We ran HSE on CsN12Sr6 [I4/mmm, no. 139] and found that its calculated Eg is 0.0 eV.

When Al2Ga4O9 [C2/m, no. 12] is calculated with HSE, the calculated Eg is 4.4 eV.

We ran HSE on Ba8Pd8O23 [P-1] and found that its calculated Eg is 1.6 eV.

We ran GW (G0W0 from r²SCAN) on Al2C2Ca [P-3m1, no. 164] and found that its calculated Eg is 1.9 eV.

We ran HSE on Cr2VBO6 [P21/c] and found that its calculated Eg is 3.1 eV.

When O5TiTl2 [C2/c, no. 15] is calculated with r²SCAN+rVV10, the calculated Eg is 1.4 eV.

We ran HSE on Al3GaOs2 [Amm2, no. 38] and found that its calculated Eg is 0.9 eV.

We ran DD-r²SCANH with spin-orbit coupling on Al9BaCsMg7N16Sr2 [P1, no. 1] and found that its calculated Eg is 4.3 eV.

When SnI2 (tin(II) iodide) [P-3m1, no. 164] is calculated with DD-r²SCANH with spin-orbit coupling, the calculated Eg is 2.5 eV. In the lab, SnI2 (C2/m) shows a band gap of 2.4 eV.

When Au38CsY18 [Fmm2, no. 42] is calculated with r²SCAN, the calculated Eg is 0.0 eV.

We ran r²SCAN on AlBMgO5Zn [Pmc2_1, no. 26] and found that its calculated Eg is 4.7 eV.

When I2TaTe2 [C2/m, no. 12] is calculated with optB86b-vdW, the calculated Eg is 0.0 eV.